Calculated properties

crystal; symmetry; system; functional; remark; result
m-ZrO₂; -; S-on-O substitution, O site with 3 Zr ligands, mean bond length 2.09 Å, net spin moment 0 μB when the charge is +6 and 1 μB when it is +5, metastable geometry at charge +6; r2SCAN; "it has rearranged away from the named sites; one charge is never the lowest (negative U); an unsure charge correction; such values missed their lab check"; relaxation energy (charge +5, from the geometry of charge +6) 2.26 eV
diamond cubic Si; -; interstitial C atom neighboring a substitutional S impurity, M_tot = 1 μ_B at q = +1, M_tot = 0 μ_B at q = 0; HSE06; "the same atoms are lower as another defect; such values missed their lab check"; "relaxation energy (charge +1, from the geometry of charge 0) 0.11 eV; Huang Rhys factor (charge +1, from the geometry of charge 0) 3.5; effective phonon energy (charge +1, along the +1/0 configuration coordinate) 31 meV; relaxation energy (charge 0, from the geometry of charge +1) 0.11 eV; Huang Rhys factor (charge 0, from the geometry of charge +1) 3.5; effective phonon energy (charge 0, along the +1/0 configuration coordinate) 33 meV"
HfSiO₄; I4₁/amd, #141; O vacancy defect, M_tot = 0 μ_B at q = +2, M_tot = 1 μ_B at q = +1; HSE06; "one charge is never the lowest (negative U); such values missed their lab check"; "relaxation energy (charge +2, from the geometry of charge +1) 2.71 eV; relaxation energy (charge +1, from the geometry of charge +2) 2.13 eV"
monoclinic HfO₂; P2₁/c, #14; Sr-on-Hf substitution, M_tot = 1 μ_B at q = -1, M_tot = 0 μ_B at q = -2; DD-r2SCAN; "one charge is never the lowest (negative U); from an extrapolated curve; such values missed their lab check"; "relaxation energy (charge -1, from the geometry of charge -2) 1.37 eV; Huang Rhys factor (charge -1, from the geometry of charge -2) 42"